formula, space group, case, functional, remark, result
vacancy-ordered double perovskite Rb2HfCl6, Fm-3m, "Ta substituting for Hf, 1 in 4", mBEEF, -, net spin magnetization integrated over the cell 0.998 Bohr magnetons; maximum local spin moment 0.785 Bohr magnetons
FrYO2, P63/mmc, "neutral Fr vacancy, 32-atom cell", r²SCAN+D3(BJ)-ATM, -, net spin magnetization integrated over the cell 0.938 Bohr magnetons; maximum local spin moment 0.077 Bohr magnetons
rhombohedral FeRb2Se2O6, No. 166, "neutral O self-interstitial (O_i), 44-atom cell", PBEsol+SOC, -, net spin magnetization integrated over the cell 17.99 Bohr magnetons; maximum local spin moment 3.817 Bohr magnetons; largest absolute orbital contribution to an atom's magnetic moment 0.109 Bohr magnetons
tetragonal zirconium orthosilicate, No. 141, "vanadium substitutional on Si, 1 in 8", r²SCAN+rVV10, -, net spin magnetization integrated over the cell 1 Bohr magnetons; maximum local spin moment 0.757 Bohr magnetons
orthorhombic Sc2Ba2O5, No. 46, "neutral O vacancy (VO) (6-fold site), 36-atom cell", r2SCAN, doubtful, net spin magnetization integrated over the cell 2 Bohr magnetons
trigonal Pd2ZrO6, No. 162, "Ag substitutional on Pd (AgPd), 1 in 6", PBEsol, doubtful, net spin magnetization integrated over the cell 0.462 Bohr magnetons; maximum local spin moment 0.159 Bohr magnetons
Y3Mn3S8, R-3m, "Ni substituting for Mn (4-fold site), 1 in 6", HSE06, not the ground state; doubtful, net spin magnetization integrated over the cell 21 Bohr magnetons; maximum local spin moment 4.415 Bohr magnetons
rhombohedral MnRb4Br6, No. 167, "neutral Br vacancy (VBr), 44-atom cell", PBEsol, -, net spin magnetization integrated over the cell 19.04 Bohr magnetons; maximum local spin moment 4.363 Bohr magnetons